| crystal | case | theory | remark | result |
|---|---|---|---|---|
| gaseous ZrBr | name: zirconium monobromide | ωB97M-V//ωB97X-D3(BJ) | - | Zr 5s share of the extra electron's orbital in the relaxed anion 82 %; share of the extra electron's orbital in the relaxed anion that lies outside the free atoms' occupied shells 12 %; root-mean-square radius of the extra electron's orbital in the relaxed anion 2.6 Å |
| gaseous Zr(MeCp) | name: (methylcyclopentadienyl)zirconium | ωB97M-V//ωB97X-D3(BJ) | spin-contaminated | Zr 5s share of the extra electron's orbital in the relaxed anion 74 %; share of the extra electron's orbital in the relaxed anion that lies outside the free atoms' occupied shells 23 %; root-mean-square radius of the extra electron's orbital in the relaxed anion 2.9 Å |
| gaseous ZrOCl | name: chlorooxozirconium | ωB97M-V//ωB97X-D3(BJ) | spin-contaminated | Zr 5s share of the extra electron's orbital in the relaxed anion 67 %; Zr 4d share of the extra electron's orbital in the relaxed anion 13 %; share of the extra electron's orbital in the relaxed anion that lies outside the free atoms' occupied shells 15 %; root-mean-square radius of the extra electron's orbital in the relaxed anion 2.3 Å |
| gaseous Zr(NMe2)(OH) | name: (dimethylamido)(hydroxo)zirconium | ωB97M-V//ωB97X-D3(BJ) | - | Zr 5s share of the extra electron's orbital in the relaxed anion 65 %; Zr 4d share of the extra electron's orbital in the relaxed anion 22 %; share of the extra electron's orbital in the relaxed anion that lies outside the free atoms' occupied shells 11 %; root-mean-square radius of the extra electron's orbital in the relaxed anion 2.8 Å |
| gaseous Zr(OEt)2 | name: diethoxozirconium | ωB97M-V//ωB97X-D3(BJ) | - | Zr 5s share of the extra electron's orbital in the relaxed anion 68 %; Zr 4d share of the extra electron's orbital in the relaxed anion 24 %; share of the extra electron's orbital in the relaxed anion that lies outside the free atoms' occupied shells 6 %; root-mean-square radius of the extra electron's orbital in the relaxed anion 2.6 Å |
| gaseous ZrOF2 | name: difluorooxozirconium | ωB97M-V//ωB97X-D3(BJ) | - | Zr 5s share of the extra electron's orbital in the relaxed anion 45 %; Zr 4d share of the extra electron's orbital in the relaxed anion 35 %; share of the extra electron's orbital in the relaxed anion that lies outside the free atoms' occupied shells 18 %; root-mean-square radius of the extra electron's orbital in the relaxed anion 2.0 Å |
| gaseous Zr(OH)2 | name: dihydroxozirconium | ωB97M-V//ωB97X-D3(BJ) | - | Zr 5s share of the extra electron's orbital in the relaxed anion 71 %; Zr 4d share of the extra electron's orbital in the relaxed anion 20 %; share of the extra electron's orbital in the relaxed anion that lies outside the free atoms' occupied shells 9 %; root-mean-square radius of the extra electron's orbital in the relaxed anion 2.7 Å |
| gaseous ZrHF | name: fluorohydridozirconium | ωB97M-V//ωB97X-D3(BJ) | - | Zr 5s share of the extra electron's orbital in the relaxed anion 61 %; Zr 4d share of the extra electron's orbital in the relaxed anion 23 %; share of the extra electron's orbital in the relaxed anion that lies outside the free atoms' occupied shells 13 %; root-mean-square radius of the extra electron's orbital in the relaxed anion 2.5 Å |